First-principles data

| formula | symmetry | method | remark | result |
|---|---|---|---|---|
| SrScO2 | P21/m, monoclinic | r2SCAN | - | magnetization M 0.0 Bohr magnetons per atom |
| Mo2FeCoPt4 | P4/mmm, tetragonal | r2SCAN | - | average volume per atom 14 Å3/atom |
| CaCoC | P42/mmc, tetragonal | r2SCAN | - | volumetric mass density 3.77 g cm⁻³; E_hull (compound itself excluded from the hull) 232 meV atom⁻¹; E_coh per atom 4.73 eV atom⁻¹; electronic DOS g(EF) 0.03 per eV per atom |
| Mn3Zn2Ge5 | Cmcm, orthorhombic | r2SCAN | the magnetic order is undecided | maximum magnetic moment on an individual atom 3.49 μ_B; saturation magnetization 0.00 T; absolute spin polarisation at the Fermi level 0.00 %; energy gain of the FM state over the most stable alternative spin configuration -37 meV per magnetic atom |